Mg3NiRu2Sn3 (space group #189) | DFT-r2SCAN | imaginary part of the interband dielectric function at 3 eV: 13 | imaginary part of the interband dielectric function at 5 eV: 13
Sc3NbRh4 (space group P4/mmm) | DFT-r2SCAN | imaginary part of the interband dielectric function at 3 eV: 10 | imaginary part of the interband dielectric function at 5 eV: 14
MgMoRh6 (space group #123) | DFT-r2SCAN | imaginary part of the interband dielectric function at 0.5 eV: 82 | imaginary part of the interband dielectric function at 0.75 eV: 72 | imaginary part of the interband dielectric function at 1 eV: 75 | imaginary part of the interband dielectric function at 1.25 eV: 64 | imaginary part of the interband dielectric function at 1.5 eV: 53 | imaginary part of the interband dielectric function at 2 eV: 45
MnAl2 (space group #65) | DFT-r2SCAN | imaginary part of the interband dielectric function at 3 eV: 16 | imaginary part of the interband dielectric function at 5 eV: 13
Sc2CrGa3 (space group #194) | DFT-r2SCAN | imaginary part of the interband dielectric function at 0.5 eV: 18 | imaginary part of the interband dielectric function at 0.75 eV: 40 | imaginary part of the interband dielectric function at 1 eV: 47 | imaginary part of the interband dielectric function at 1.25 eV: 29 | imaginary part of the interband dielectric function at 1.5 eV: 30 | imaginary part of the interband dielectric function at 2 eV: 20
BaPdPt2Ga4 (space group #166) | DFT-r2SCAN | imaginary part of the interband dielectric function at 3 eV: 7.4 | imaginary part of the interband dielectric function at 5 eV: 6.5
Ca2InBiAs (space group P21/m) | r2SCAN+rVV10 | imaginary part of the interband dielectric function at 0.5 eV: 25 | imaginary part of the interband dielectric function at 0.75 eV: 27 | imaginary part of the interband dielectric function at 1 eV: 15 | imaginary part of the interband dielectric function at 1.25 eV: 13 | imaginary part of the interband dielectric function at 1.5 eV: 9.5 | imaginary part of the interband dielectric function at 2 eV: 7.6
TiTa5W2 (space group #139) | DFT-r2SCAN | imaginary part of the interband dielectric function at 3 eV: 17 | imaginary part of the interband dielectric function at 5 eV: 19
CaPtCuAl5 (space group #44) | DFT-r2SCAN | imaginary part of the interband dielectric function at 0.5 eV: 27 | imaginary part of the interband dielectric function at 0.75 eV: 33 | imaginary part of the interband dielectric function at 1 eV: 32 | imaginary part of the interband dielectric function at 1.25 eV: 29 | imaginary part of the interband dielectric function at 1.5 eV: 25 | imaginary part of the interband dielectric function at 2 eV: 27
Ca2RhCuN (space group P4/mmm) | DFT-r2SCAN | imaginary part of the interband dielectric function at 3 eV: 6.0 | imaginary part of the interband dielectric function at 5 eV: 3.0
Ca2Ni3IrSi4 (space group #115) | DFT-r2SCAN | imaginary part of the interband dielectric function at 3 eV: 10 | imaginary part of the interband dielectric function at 5 eV: 6.5
Sc7Ir2S2 (space group #44) | DFT-r2SCAN | imaginary part of the interband dielectric function at 3 eV: 9.6 | imaginary part of the interband dielectric function at 5 eV: 8.5
CuAl (space group #51) | DFT-r2SCAN | imaginary part of the interband dielectric function at 0.5 eV: 56 | imaginary part of the interband dielectric function at 0.75 eV: 65 | imaginary part of the interband dielectric function at 1 eV: 41 | imaginary part of the interband dielectric function at 1.25 eV: 35 | imaginary part of the interband dielectric function at 1.5 eV: 38 | imaginary part of the interband dielectric function at 2 eV: 45
Nb5AlAs2 (space group I4/mcm) | DFT-r2SCAN | imaginary part of the interband dielectric function at 3 eV: 17 | imaginary part of the interband dielectric function at 5 eV: 11
Fe4Pt (space group #87) | DFT-r2SCAN | imaginary part of the interband dielectric function at 3 eV: 13 | imaginary part of the interband dielectric function at 5 eV: 6.2
CaGeSi (space group #10) | DFT-r2SCAN | imaginary part of the interband dielectric function at 3 eV: 21 | imaginary part of the interband dielectric function at 5 eV: 11
Ca2LaPt9 (space group R-3m) | DFT-r2SCAN | imaginary part of the interband dielectric function at 0.5 eV: 59 | imaginary part of the interband dielectric function at 0.75 eV: 51 | imaginary part of the interband dielectric function at 1 eV: 47 | imaginary part of the interband dielectric function at 1.25 eV: 40 | imaginary part of the interband dielectric function at 1.5 eV: 35 | imaginary part of the interband dielectric function at 2 eV: 23
YHfRu2 (space group #123) | DFT-r2SCAN | imaginary part of the interband dielectric function at 0.5 eV: 22 | imaginary part of the interband dielectric function at 0.75 eV: 15 | imaginary part of the interband dielectric function at 1 eV: 7.9 | imaginary part of the interband dielectric function at 1.25 eV: 13 | imaginary part of the interband dielectric function at 1.5 eV: 20 | imaginary part of the interband dielectric function at 2 eV: 17
SrPt2O4 (space group I41/a) | DFT-r2SCAN | imaginary part of the interband dielectric function at 0.5 eV: 81 | imaginary part of the interband dielectric function at 0.75 eV: 18 | imaginary part of the interband dielectric function at 1 eV: 7.3 | imaginary part of the interband dielectric function at 1.25 eV: 4.8 | imaginary part of the interband dielectric function at 1.5 eV: 2.8 | imaginary part of the interband dielectric function at 2 eV: 0.90
La2Pd6GaB (space group #59) | DFT-r2SCAN | imaginary part of the interband dielectric function at 3 eV: 11 | imaginary part of the interband dielectric function at 5 eV: 7.7
NiRh2Zn4 (space group I4/mmm) | DFT-r2SCAN | imaginary part of the interband dielectric function at 0.5 eV: 38 | imaginary part of the interband dielectric function at 0.75 eV: 24 | imaginary part of the interband dielectric function at 1 eV: 38 | imaginary part of the interband dielectric function at 1.25 eV: 34 | imaginary part of the interband dielectric function at 1.5 eV: 32 | imaginary part of the interband dielectric function at 2 eV: 19
Ni5Cu2Ga (space group I4/mmm) | DFT-r2SCAN | imaginary part of the interband dielectric function at 3 eV: 9.3 | imaginary part of the interband dielectric function at 5 eV: 6.4
Sr3Ag4Si2 (space group #12) | DFT-r2SCAN | imaginary part of the interband dielectric function at 0.5 eV: 67 | imaginary part of the interband dielectric function at 0.75 eV: 28 | imaginary part of the interband dielectric function at 1 eV: 23 | imaginary part of the interband dielectric function at 1.25 eV: 16 | imaginary part of the interband dielectric function at 1.5 eV: 20 | imaginary part of the interband dielectric function at 2 eV: 16
Hf2NbRh (space group #123) | DFT-r2SCAN | imaginary part of the interband dielectric function at 0.5 eV: 89 | imaginary part of the interband dielectric function at 0.75 eV: 58 | imaginary part of the interband dielectric function at 1 eV: 52 | imaginary part of the interband dielectric function at 1.25 eV: 39 | imaginary part of the interband dielectric function at 1.5 eV: 26 | imaginary part of the interband dielectric function at 2 eV: 18
Cu5AlP (space group P4/mmm) | DFT-r2SCAN | imaginary part of the interband dielectric function at 0.5 eV: 33 | imaginary part of the interband dielectric function at 0.75 eV: 37 | imaginary part of the interband dielectric function at 1 eV: 31 | imaginary part of the interband dielectric function at 1.25 eV: 21 | imaginary part of the interband dielectric function at 1.5 eV: 15 | imaginary part of the interband dielectric function at 2 eV: 14
Sc6CuZn5 (space group #65) | DFT-r2SCAN | imaginary part of the interband dielectric function at 3 eV: 11 | imaginary part of the interband dielectric function at 5 eV: 8.3
PrAuPb (space group P63/mmc) | DFT-r2SCAN | imaginary part of the interband dielectric function at 3 eV: 14 | imaginary part of the interband dielectric function at 5 eV: 8.6
Ag2Se (space group #63) | DFT-r2SCAN | imaginary part of the interband dielectric function at 3 eV: 12 | imaginary part of the interband dielectric function at 5 eV: 9.0
CaBe2Ge2-type GdIr2Si2 | DFT-r2SCAN | imaginary part of the interband dielectric function at 3 eV: 12 | imaginary part of the interband dielectric function at 5 eV: 8.6
SrCu6Si4 (space group #187) | DFT-r2SCAN | imaginary part of the interband dielectric function at 0.5 eV: 91 | imaginary part of the interband dielectric function at 0.75 eV: 62 | imaginary part of the interband dielectric function at 1 eV: 43 | imaginary part of the interband dielectric function at 1.25 eV: 39 | imaginary part of the interband dielectric function at 1.5 eV: 30 | imaginary part of the interband dielectric function at 2 eV: 16
Cu3AuIn (space group #74) | DFT-r2SCAN | imaginary part of the interband dielectric function at 3 eV: 8.6 | imaginary part of the interband dielectric function at 5 eV: 5.2
TaNbAuZn (space group #35) | DFT-r2SCAN | imaginary part of the interband dielectric function at 0.5 eV: 64 | imaginary part of the interband dielectric function at 0.75 eV: 66 | imaginary part of the interband dielectric function at 1 eV: 54 | imaginary part of the interband dielectric function at 1.25 eV: 44 | imaginary part of the interband dielectric function at 1.5 eV: 30 | imaginary part of the interband dielectric function at 2 eV: 22